Simulation summary

According to DFT-LDA, β-Bi₂Pd ((001) biaxial strain, ε_∥ = +2.4%, ε_⊥ = 0) (remark: without LO-TO splitting) has a top optical phonon of 102 cm-1.
According to GGA-PBEsol, CrMoC₂ in P4/mmm has a density of states within about 0.2 eV of the Fermi level of 0.595 states/eV per atom, a mean Fermi velocity of 3.417 10⁵ m/s, a spin polarisation near the Fermi level of 22.37 % and a largest spin moment on one atom of 1.791 μB.